Tb₂Ni₂Al in Immm, #71 was studied in r²SCAN, where its (1/ρ)(dρ/dT) at 300 K equals 0.35 % per K, its electrical resistivity at 77 K equals 5.4 uOhm cm, its lowest 8 nm nanowire resistivity among the three axes at 300 K equals 27 uOhm cm, its electronic mean free path λ at T = 300 K weighted by contribution to the current equals 5.2 nm, its Drude scattering time τ at 300 K equals 11 fs and its κe (Wiedemann–Franz, 300 K) equals 25 W/m·K.